Simulation summary

When Zr3TaN2 [#166] is calculated with r²SCAN, the ratio of the two largest principal plasma energies (smaller/larger) is 0.90, the solar absorptivity of a planar surface is 40 %, the visible light transmittance of a film 10 nm thick is 28 %, the negative of the ratio of the real to the imaginary part of the permittivity at 633 nm is 0.12, the reflectance at 633 nm is 54 % and the variation of reflectance R with polarisation at 633 nm is 10 points.